First-principles data

Formula	System	Functional	Remark	Thermodynamically stable charge state across the entire band gap of Si [e]
a regular Si atom (as a self-trapping site) near the interface of SiO2 on Si(001) (model 3)	4.1 Å into the amorphous SiO2 from interface 2, at a site bonded to 4 O	HISS	one site in one model; shallow levels aren't counted	0.00